Simulation summary

r2SCAN+rVV10 predicts that Cd4ZnSe5 (space group R3m) (at 300 K) has a frequency below which phonons contribute 50% of κ_L in 100 nm grains of 38 cm^-1 and a frequency below which phonons contribute 90% of κ_L in 100 nm grains of 102 cm^-1. DFT-r2SCAN gives YAlO₂S (space group P4mm) (at 600 K) a frequency below which phonons contribute 50% of κ_L in 100 nm grains of 127 cm^-1 and a frequency below which phonons contribute 90% of κ_L in 100 nm grains of 444 cm^-1. r2SCAN+rVV10 predicts that HgZn2Se3 (space group Cc) (at 300 K) has a frequency below which phonons contribute 50% of κ_L in 100 nm grains of 59 cm^-1 and a frequency below which phonons contribute 90% of κ_L in 100 nm grains of 107 cm^-1. DFT-r2SCAN gives Nd₃WO₆(BO₃) (space group P6₃) (at 600 K) a frequency below which phonons contribute 50% of κ_L in 100 nm grains of 50 cm^-1 and a frequency below which phonons contribute 90% of κ_L in 100 nm grains of 242 cm^-1. DFT-r2SCAN predicts that Sr6MgRu2O12 (space group C2/m) (at 300 K) has a frequency below which phonons contribute 50% of κ_L in 100 nm grains of 70 cm^-1 and a frequency below which phonons contribute 90% of κ_L in 100 nm grains of 379 cm^-1. r2SCAN+U+rVV10 predicts that Mn₃PdO₈ (space group R3̄m) (at 600 K) has a frequency below which phonons contribute 50% of κ_L in 100 nm grains of 139 cm^-1 and a frequency below which phonons contribute 90% of κ_L in 100 nm grains of 292 cm^-1. DFT-r2SCAN gives NaTmS₂ (space group R3̄m) (at 300 K) a frequency below which phonons contribute 50% of κ_L in 100 nm grains of 79 cm^-1 and a frequency below which phonons contribute 90% of κ_L in 100 nm grains of 162 cm^-1. r2SCAN+rVV10 gives Sr₄P₂Te (space group Fd3̄m) (at 300 K) a frequency below which phonons contribute 50% of κ_L in 100 nm grains of 41 cm^-1 and a frequency below which phonons contribute 90% of κ_L in 100 nm grains of 107 cm^-1. r2SCAN+rVV10 predicts that HgCd4Se5 (space group R3m) (at 300 K) has a frequency below which phonons contribute 50% of κ_L in 100 nm grains of 41 cm^-1 and a frequency below which phonons contribute 90% of κ_L in 100 nm grains of 101 cm^-1. DFT-r2SCAN gives Rb₂GeSi₃O₉ (space group P6₃/m) (at 600 K) a frequency below which phonons contribute 50% of κ_L in 100 nm grains of 82 cm^-1 and a frequency below which phonons contribute 90% of κ_L in 100 nm grains of 412 cm^-1. r2SCAN+rVV10 gives PSe (space group C2/m) (at 600 K) a frequency below which phonons contribute 50% of κ_L in 100 nm grains of 77 cm^-1 and a frequency below which phonons contribute 90% of κ_L in 100 nm grains of 150 cm^-1. r2SCAN+rVV10 predicts that manganese phosphorus trisulfide (space group C2/m) (at 300 K) has a frequency below which phonons contribute 50% of κ_L in 100 nm grains of 58 cm^-1 and a frequency below which phonons contribute 90% of κ_L in 100 nm grains of 121 cm^-1. r2SCAN+U gives MgVO₂ (space group R3̄m) (at 600 K) a frequency below which phonons contribute 50% of κ_L in 100 nm grains of 191 cm^-1 and a frequency below which phonons contribute 90% of κ_L in 100 nm grains of 391 cm^-1. DFT-r2SCAN predicts that Ca₅MgS₆ (space group C2/m) (at 600 K) has a frequency below which phonons contribute 50% of κ_L in 100 nm grains of 97 cm^-1 and a frequency below which phonons contribute 90% of κ_L in 100 nm grains of 229 cm^-1. r2SCAN+U predicts that GaCrMoO6 (space group P42nm) (at 300 K) has a frequency below which phonons contribute 50% of κ_L in 100 nm grains of 115 cm^-1 and a frequency below which phonons contribute 90% of κ_L in 100 nm grains of 260 cm^-1. DFT-r2SCAN predicts that beta-LiErO₂ (at 600 K) has a frequency below which phonons contribute 50% of κ_L in 100 nm grains of 67 cm^-1 and a frequency below which phonons contribute 90% of κ_L in 100 nm grains of 310 cm^-1. r2SCAN+U gives BaFe₄O₇ (space group P6₃/m) (at 300 K) a frequency below which phonons contribute 50% of κ_L in 100 nm grains of 73 cm^-1 and a frequency below which phonons contribute 90% of κ_L in 100 nm grains of 266 cm^-1. r2SCAN+U gives BaCaMn2O5 (space group P4/mmm) (at 300 K) a frequency below which phonons contribute 50% of κ_L in 100 nm grains of 155 cm^-1 and a frequency below which phonons contribute 90% of κ_L in 100 nm grains of 307 cm^-1. DFT-r2SCAN gives SnIrSe (space group P21/c) (at 300 K) a frequency below which phonons contribute 50% of κ_L in 100 nm grains of 74 cm^-1 and a frequency below which phonons contribute 90% of κ_L in 100 nm grains of 132 cm^-1. DFT-r2SCAN gives Na₄BiIn₃S₈ (space group R3̄m) (at 300 K) a frequency below which phonons contribute 50% of κ_L in 100 nm grains of 51 cm^-1 and a frequency below which phonons contribute 90% of κ_L in 100 nm grains of 168 cm^-1. r2SCAN+U predicts that MnP₂O₈ (space group C2/c) (at 300 K) has a frequency below which phonons contribute 50% of κ_L in 100 nm grains of 102 cm^-1 and a frequency below which phonons contribute 90% of κ_L in 100 nm grains of 286 cm^-1. DFT-r2SCAN predicts that Zr3O3N2 (space group Cm) (at 600 K) has a frequency below which phonons contribute 50% of κ_L in 100 nm grains of 86 cm^-1 and a frequency below which phonons contribute 90% of κ_L in 100 nm grains of 270 cm^-1. r2SCAN+U gives CrNbO4 (space group C2/m) (at 300 K) a frequency below which phonons contribute 50% of κ_L in 100 nm grains of 118 cm^-1 and a frequency below which phonons contribute 90% of κ_L in 100 nm grains of 328 cm^-1. r2SCAN+U predicts that Ca₂MnFeO₅ (space group Pnma) (at 300 K) has a frequency below which phonons contribute 50% of κ_L in 100 nm grains of 83 cm^-1 and a frequency below which phonons contribute 90% of κ_L in 100 nm grains of 300 cm^-1. r2SCAN+U gives MnCr₂SnO₆ (space group R3) (at 600 K) a frequency below which phonons contribute 50% of κ_L in 100 nm grains of 92 cm^-1 and a frequency below which phonons contribute 90% of κ_L in 100 nm grains of 227 cm^-1. DFT-r2SCAN predicts that Sr₃SmRhO₆ (space group R3̄c) (at 600 K) has a frequency below which phonons contribute 50% of κ_L in 100 nm grains of 76 cm^-1 and a frequency below which phonons contribute 90% of κ_L in 100 nm grains of 205 cm^-1. r2SCAN+rVV10 predicts that strontium astatide (space group P3̄m1) (at 300 K) has a frequency below which phonons contribute 50% of κ_L in 100 nm grains of 27 cm^-1 and a frequency below which phonons contribute 90% of κ_L in 100 nm grains of 111 cm^-1. DFT-r2SCAN predicts that CuMgP₄O₁₂ (space group C2/c) (at 600 K) has a frequency below which phonons contribute 50% of κ_L in 100 nm grains of 63 cm^-1 and a frequency below which phonons contribute 90% of κ_L in 100 nm grains of 493 cm^-1. DFT-r2SCAN gives magnesium metaborate (space group C2/c) (at 300 K) a frequency below which phonons contribute 50% of κ_L in 100 nm grains of 189 cm^-1 and a frequency below which phonons contribute 90% of κ_L in 100 nm grains of 469 cm^-1. r2SCAN+rVV10 gives BaB₂Se₄ (space group Cc) (at 600 K) a frequency below which phonons contribute 50% of κ_L in 100 nm grains of 39 cm^-1 and a frequency below which phonons contribute 90% of κ_L in 100 nm grains of 215 cm^-1. r2SCAN+U gives Ba3CaMo2O9 (space group C2) (at 600 K) a frequency below which phonons contribute 50% of κ_L in 100 nm grains of 63 cm^-1 and a frequency below which phonons contribute 90% of κ_L in 100 nm grains of 319 cm^-1. r2SCAN+rVV10 gives SrMgBiF (space group P4/nmm) (at 300 K) a frequency below which phonons contribute 50% of κ_L in 100 nm grains of 59 cm^-1 and a frequency below which phonons contribute 90% of κ_L in 100 nm grains of 218 cm^-1.